Computed values

At the PBEsol level, Au2 Cd2 La1 (I4/mmm) shows a resistivity times mean free path, ρλ (along c) of 13.57 10⁻¹⁶ Ω m². At the r2SCAN+SOC level, Ba1 In1 La1 Zn3 (P3m1) shows a formation energy of -0.42 eV/atom. According to r2SCAN, Al1 Ga1 In2 Te6 (P1) (remark: doubtful) has an electron effective mass of 0.19 m_e. According to r2SCAN, As2GeO5 (Cmc21) (remark: without LO-TO splitting) has a highest zone-center phonon of 937 cm-1. According to MS-PBEl, BaPdSn (P63/mmc) (remark: doubtful: it includes the strain energy of another functional's geometry) has a formation energy of -0.67 eV/atom. At the HSEsol level, Al3 Ru2 (I4/mmm) (remark: without LO-TO splitting) shows a highest zone-center phonon of 426 cm-1. According to PBEsol+U+D3(BJ), Na5CuO4 (C2/m) has an electron effective mass of 1.46 m_e. At the PET-OMat-S (machine-learned potential) level, EuSnSeTe (R-3m) (remark: without LO-TO splitting) shows a highest zone-center phonon of 139 cm-1. According to PBEsol, B2 C1 O1 (I-42d) (at 5 GPa) has a lowest optical phonon at the zone centre (negative if imaginary) of 423.9 cm⁻¹, a mean electronic relative permittivity of 5.122, a long-wavelength refractive index (mean over directions) of 2.263 and a birefringence (extraordinary less ordinary index) of 0.017. At the HSE06 level, Rb3Cr3TeS5 (Cm) shows a highest zone-centre vibration of the computed cell of 334.0 cm⁻¹, a largest spin moment on one atom of 3.092 μB and an energy of mixing from RbCrS2 and RbCrTe2 in the R3m structure of 39.63 meV/atom. According to Stillinger-Weber (force field), Cd1 Se4 Te1 Zn4 (Imm2) (at 1.5 GPa) (remark: without LO-TO splitting) has a highest zone-center phonon of 335 cm-1. According to MACE-MPA-0 (machine-learned potential), Ag1 Na1 Se6 Sr2 Y2 (Amm2) has a lowest optical phonon at the zone centre (negative if imaginary) of 29.48 cm⁻¹. At the rev-vdW-DF2 level, Hf1 In1 N1 Y2 (P4/mmm) shows a formation energy of -1.00 eV/atom. According to PBEsol, N6 V5 W1 (P-62m) (remark: doubtful: the cell and its end members may not have kept one structure) has an energy of mixing from WN and VN in the P-6m2 structure of -63.76 meV/atom. At the PBEsol level, Br3 Cs3 Cu1 Fr1 (Amm2) shows a formation energy of -1.24 eV/atom. At the MN12-SX level, Sr2Ge (Fm-3m) (-1.5% uniaxial strain along [111]) shows a calculated band gap of 0.75 eV. According to SOGGA, Ta4W (R-3m) has a density of states within about 0.2 eV of the Fermi level of 1.063 states/eV per atom. According to MS2, MgZrGa2 (P4/mmm) has a density of states within about 0.2 eV of the Fermi level of 0.303 states/eV per atom and a mean Fermi velocity of 7.217 10⁵ m/s. According to vdW-DF-cx, Al2 In1 (C2/m) has a density of states within about 0.2 eV of the Fermi level of 0.445 states/eV per atom and a mean Fermi velocity of 11.38 10⁵ m/s. At the ωB97X level, perovskite potassium tantalum oxide (+1.5% uniaxial strain along [110], other dimensions held) shows a calculated band gap of 8.43 eV. In the lab, KTaO3 (Pm-3m) shows a band gap of 3.5 eV (n-type). At the PBEsol level, LiNaNb2O6 (Pmm2) shows a formation energy of -2.60 eV/atom. At the HSE06 level, Pd3 Zn1 (Pm-3m) (+1.5% biaxial strain in the (001) plane) shows a volume of 14.6 Å³/atom. At the PBEsol level, N2 O1 Zr2 (I4/mmm) (remark: doubtful: two programs disagree under PBEsol) shows a mean linear thermal expansion coefficient at 300 K of 0.480 10⁻⁶/K. According to PBEsol, Ag1 Mg2 Pt1 (Fm-3m) has a formation energy of -0.55 eV/atom.